First-principles data

## TaSi (I41/amd)
RPA@r²SCAN results
formation energy: -0.14 eV per atom